Computed values

Formula & Symmetry & System & Method & Remark & Result \\
\hline
gaseous SbH2(vinyl) & - & name: dihydrido(vinyl)antimony & binary-encounter-Bethe (BEB) theory on G0W0 levels//ωB97X-D3(BJ) & not checked against measurements & total electron-impact ionization cross section Q$_{ion}$(70 eV) 10.9 Å²; total electron-impact ionization cross section Q$_{ion}$(100 eV) 10.2 Å²; total electron-impact ionization cross section Q$_{ion}$(200 eV) 7.62 Å²; total electron-impact ionization cross section Q$_{ion}$(500 eV) 4.28 Å²; total electron-impact ionization cross section Q$_{ion}$(1000 eV) 2.54 Å² \\
aqueous first transition state of Si-O bond cleavage by anionic OH⁻ in Si(CH$_{3}$)(OH)$_{2}$-OSiH$_{3}$, an OSG low-k cluster model & - & 6 further explicit waters, etchant at 1 mol/L, associative path; at this point: Si-O forms & ωB97M-V/SMD//B3LYP-D4 & - & Si-O Wiberg bond order (bond to the leaving group) 0.62; IAO partial charge of the central Si 1.78 e; IAO atomic charge on the departing O atom -1.03 e; Wiberg bond index (WBI) for the incipient Si–O bond 0.23 \\
Si$_{0.75}$Ge$_{0.25}$(001)/SiO$_{2}$ heterostructure with the Si$_{0.75}$Ge$_{0.25}$ epitaxially strained to Si & - & Ge atom (bonded to 2 Si at 2.40 to 2.41 Å and 1 Ge at 2.58 Å; 2.0 Å from the defect's centre; 8.1 Å into the Si0.75Ge0.25 from the other interface) at a Si vacancy (charge 0; 8.9 Å into the Si0.75Ge0.25 from the interface) in a stack & r2SCAN ΔSCF on HSE06 geometries & atoms' shifts narrowly missed their lab check; one small model of the interface; the alloy is an ordered stand-in & defect-induced shift in the Ge 2p binding energy of the same atom -0.02 eV \\
AlEt3 adsorbed on bare wurtzite ZnO(10-10) & - & coverage 0.75 per nm², intact & HSE06-D3//r2SCAN+rVV10 & not checked against measurements; counts from the monomer, though the vapour can be largely dimers & adsorption energy E$_{ads}$ (negative = exothermic) -2.96 eV \\
amorphous phase of In-Ga-Zn-O with 1:3:6 cation stoichiometry & - & Zn atom (bonded to 4 O; 2.95 Å from the defect) at an O vacancy holding one H (charge -1; as H on metal; the missing O was bonded to 1 In, 1 Ga and 2 Zn; nearest metals Zn at 1.6 Å, Zn at 1.8 Å, Ga at 2.2 Å, In at 2.3 Å and Zn at 2.6 Å) & HSE06 on r2SCAN geometries & such values missed their lab check; a learned potential made the glass; it may ionize in a larger cell; metals trap two of the electrons, and in HSE06 such forms are almost never as stable as charge +1 & ⁶⁷Zn NMR quadrupolar coupling parameter C_Q 19.2 MHz \\
rhombohedral TiBaO$_{3}$ & - & zinc substituting for barium (ZnBa) & DD-RSH-CAM & this charge state isn't settled & shortest Zn–O separation, defect charge 0 2.02 angstrom; displacement of Zn from the lattice site in charge state 0 1.15 angstrom; shortest Zn–O separation, defect charge -2 2.83 angstrom; displacement of Zn from the lattice site in charge state -2 0.07 angstrom \\
BP & F-43m & in tension along [110], other stresses relaxed & GGA-PBEsol & past the first instability in r2SCAN & true stress at 22.5% tensile strain 42.0 GPa; true stress at 25% tensile strain 42.7 GPa; true stress at 27.5% tensile strain 43.2 GPa; true stress at 30% tensile strain 43.4 GPa; true stress at 32.5% tensile strain 42.8 GPa; true stress at 35% tensile strain 41.9 GPa \\
SiH$_{2}$Cl$_{2}$* → SiHCl$_{2}$* + H* on Cl-precovered, Si-terminated CoSi$_{2}$(111) (9.0 Cl/nm²) & - & A = 1.12 nm² & RPBE//rev-vdW-DF2 & the surface itself rearranges; the layer rearranges into a higher form than its reference, and a lower one may exist; may include a further rebuilding of the surface; a lower path may have been missed; the reactant is unbound in this method, so this means little & forward barrier E$_{a}$,fwd, referenced to the adsorbed reactant 3.36 eV \\
amorphous phase of In-Ga-Zn-O with 1:4:1 cation stoichiometry & - & In atom (bonded to 5 O; to 6 O without the defect; 2.60 Å from the defect) at an O vacancy (charge +2; the missing O was bonded to 1 In, 1 Ga and 1 Zn; nearest metals Ga at 2.4 Å, Zn at 2.6 Å, In at 2.6 Å, Ga at 2.8 Å and Ga at 2.9 Å) & LAK on r2SCAN geometries & such values missed their lab check, which had only other elements; a learned potential made the glass; the sign means little, as η is near 1 & ¹¹⁵In quadrupolar coupling constant C_Q -190 MHz \\
adsorbate-free cubic-phase TaN(100) with structural distortion & - & surface Ta atom (bonded to 5 N, and to F of the adsorbate; 0.5 Å below the adsorbate-free surface's top heavy atom; one of 4 alike) beside reacted SF4 (split into S (on Ta) and 4 × F (on Ta)), adsorbed at a surface density of 0.65 × 10¹⁴ per cm² & r2SCAN ΔSCF on r2SCAN+rVV10 geometries & its lab check passed, but had no case like this; the thin slab distorts; the surface is metastable, as it has a lower form; the slab is probably too thin, so it may be 0.4 eV off; other products may be lower & Ta 4f7/2 chemical shift referenced to the substrate's own Ta 4f7/2 line 0.41 eV; Ta 4f7/2 CLS in the initial-state approximation, relative to the substrate peak 0.30 eV; core-hole screening contribution to the Ta 4f7/2 BE shift relative to the substrate signal 0.11 eV \\
corundum (Al$_{2}$O$_{3}$) & - & complex formed by chlorine substituting for oxygen and hafnium substituting for aluminum (ClO–HfAl), charge +1, spin 1/2, about C1 symmetry, nucleus: Hf with 5 O at 2.00 to 2.22 Å and 1 Cl at 2.37 Å, part of the defect and with the most spin & r2SCAN on HSE06 geometries & hardly checked against measurements for such a metal; the orbital term is left out, and may be large; the isotropic part lacks core polarization & A$_{iso}$(¹⁷⁷Hf) -46.8 MHz; ¹⁷⁷Hf dipolar HFC A$_{dip}$ (A∥ = A$_{iso}$ + 2A_dip) -15.1 MHz \\
(101)-oriented alpha-cristobalite SiO$_{2}$ with 4.9 Q3 Si-OH surface sites per nm² & - & band of the O-H stretch of weakly hydrogen-bonded OH bonded to Si (the higher in wavenumber of 2 such; 2 modes per cell) at the reacting site before the step Hf-O-H* + HfCl4 → Hf-O-HfCl3* + HCl (earlier: HfCl4 binds at O-H and loses Cl as HCl, then H2O replaces the grafted group's Cl with OH, releasing HCl (three times)), simulation cell of 1.6 nm² & r2SCAN+rVV10 & - & average bond length for the stretching mode 0.965 angstrom; Cartesian interatomic force constant along the bond 48.7 eV/Å²; hydrogen-bonded H···O separation 2.52 angstrom \\